{"formula": "triclinic Rb2PbHfSe4", "sg": "P-1, No. 2", "case": "P-1 site ordering", "xc": "r²SCAN", "energy relative to the P2/m order [meV/atom]": -29.72}
{"formula": "orthorhombic Cr2TaNbC4", "sg": "Imma, No. 74", "case": "Imma-type order, 62% pairs of dissimilar atoms", "xc": "LDA", "remark": "not the ground state; doubtful: it includes the strain energy of another functional's geometry", "energy relative to the P2/m order [meV/atom]": 43.70}
{"formula": "orthorhombic Ba2SrCaS4", "sg": "Cmmm, No. 65", "xc": "PBEsol", "energy relative to the P2/m order [meV/atom]": 38.70}
{"formula": "triclinic SrCaSnGeSe4", "sg": "P1, No. 1", "xc": "BLYP", "remark": "doubtful: it includes the strain energy of another functional's geometry", "energy relative to the P2/m order [meV/atom]": -25.16}
{"formula": "Au4SnGeSb2", "sg": "Imma", "case": "Imma order with 62% unlike pairs", "xc": "r²SCAN+SOC", "remark": "doubtful: it includes the strain energy of another functional's geometry", "energy relative to the P2/m order [meV/atom]": 0.216}
{"formula": "orthorhombic CaPbSn2Te4", "sg": "Imma, No. 74", "case": "Imma-type order, 62% pairs of dissimilar atoms", "xc": "PBEsol", "energy relative to the P2/m order [meV/atom]": 1.769}
{"formula": "monoclinic TaTiNbMo3", "sg": "P2_1/m, No. 11", "xc": "TM", "remark": "doubtful: it includes the strain energy of another functional's geometry", "energy relative to the P2/m order [meV/atom]": -5.424}
{"formula": "orthorhombic SrMgSn2Se4", "sg": "Cmmm, No. 65", "xc": "PET-OMAD-S (machine-learned potential)", "energy relative to the P2/m order [meV/atom]": -60.75}